First-principles data

Bi2 Cu1 K4 Rb1 (No. 166) | PET-MAD-S 1.6 (machine-learned potential) (remark: without LO-TO splitting) | highest zone-center phonon frequency 218 cm-1
Pd3Co3Ni (I4mm) | DFT (PBEsol) | net magnetic moment 0.98 μB/atom
Al3 B1 In1 P5 (No. 160), on the lattice of InAl3BAs5 | DFT (PBEsol) | onset of strong absorption (10 per μm) 2.200 eV | reflectance at 589 nm 35.09 % | refractive index at 589 nm 3.868 | extinction coefficient at 589 nm 0.374 | refractive index at 193 nm 1.116 | extinction coefficient at 193 nm 2.521
Se4 V5 (No. 87), +2.25% biaxial strain in the (001) plane, other dimensions held | DFT (PBEsol) (remark: doubtful: the average over energy may be far from the value at the Fermi level itself, and can even change the other way) | density of states within about 0.2 eV of the Fermi level 0.726 states/eV per atom
As1 Hf4 S1 Si2 (No. 187) | revTPSS | formation energy -0.96 eV/atom
Au4 Cd3 Hf2 (No. 164) | WC | density of states within about 0.2 eV of the Fermi level 0.419 states/eV per atom
Ag2 Mg1 Se4 Sn1 (No. 121), +0.75% biaxial strain in the (110) plane | DFT (r2SCAN) | theoretical band gap 0.41 eV
Sr2AuAsO6 (C2/m), -1.5% biaxial strain in the (010) plane | DFT-LDA | theoretical smallest direct gap 1.523 eV
LaYMgAl (P4mm) | SCAN | density of states within about 0.2 eV of the Fermi level 0.684 states/eV per atom | mean Fermi velocity 2.590 10⁵ m/s
AuGa2PSe2 (I-4m2) | HSEsol | theoretical smallest direct gap 0.502 eV | median energy of the optical transitions 4.638 eV
Al1 In1 S2 Se1 (No. 36) | rev-vdW-DF2 | formation energy -0.85 eV/atom
C6 Hf1 Mo2 V4 Zr1 (No. 6) | DFT (r2SCAN) | formation energy -0.50 eV/atom